DFT results

## Ta2Cr3C2N3 (P3m1), under biaxial strain of -0.75% in the (0001) plane
r2SCAN meta-GGA results
density of states within about 0.2 eV of the Fermi energy: 0.232 states/eV per atom
strain energy Es: 2.589 meV per atom
direction-averaged in-plane stress σip (positive for tension): -5.697 GPa

## Ba2Pd4As3Sb (P-4m2)
r2SCAN meta-GGA results
density of states within about 0.2 eV of the Fermi energy: 0.560 states/eV per atom

## Hf6AlGaN2 (Amm2), +0.8% uniaxial deformation along [001]
BEEF-vdW results
density of states within about 0.2 eV of the Fermi energy: 0.492 states/eV per atom
strain energy Es: 0.548 meV per atom
σ_uniaxial (tensile > 0): 1.339 GPa

## CaCuO2 (Cmmm)
HSE06 hybrid DFT results
density of states within about 0.2 eV of the Fermi energy: 0.213 states/eV per atom

## ScFeC2 (Amm2)
DFT (PBEsol) results
density of states within about 0.2 eV of the Fermi energy: 0.552 states/eV per atom
average band velocity magnitude at EF: 2.276 10⁵ m/s
spin polarisation in the vicinity of the Fermi level: -26.35 %
largest on-site spin moment: 0.826 μ_B
magnetocrystalline anisotropy per atom (positive favours an easy axis over an easy plane): 0.005 meV per atom
MCA energy density (+ easy axis, − easy plane): 0.075 MJ/m³

## BaCa6 (R-3)
HSE06 hybrid DFT results
density of states within about 0.2 eV of the Fermi energy: 1.161 states/eV per atom

## InScSe2 (P4/mmm)
revTPSS results
density of states within about 0.2 eV of the Fermi energy: 0.680 states/eV per atom
average band velocity magnitude at EF: 4.952 10⁵ m/s

## SnSe (Pm-3m), keeping the PbSe lattice
HSE06 hybrid DFT results
density of states within about 0.2 eV of the Fermi energy: 0.358 states/eV per atom
average band velocity magnitude at EF: 6.175 10⁵ m/s

## LaAgSe (P4/nmm)
DFT-LDA results
density of states within about 0.2 eV of the Fermi energy: 0.177 states/eV per atom

## V5CrFe4 (P4/mmm)
rVV10 results
density of states within about 0.2 eV of the Fermi energy: 1.114 states/eV per atom
largest on-site spin moment: 1.026 μ_B

## Hf3ZnO (Cmcm), keeping the Hf3NiO lattice
r2SCAN meta-GGA results
density of states within about 0.2 eV of the Fermi energy: 0.507 states/eV per atom

## Sc2FeCo3 (R-3m), under biaxial strain of +0.8% in the (0001) plane
WC results
density of states within about 0.2 eV of the Fermi energy: 1.158 states/eV per atom
spin polarisation in the vicinity of the Fermi level: -17.47 %
largest on-site spin moment: 1.923 μ_B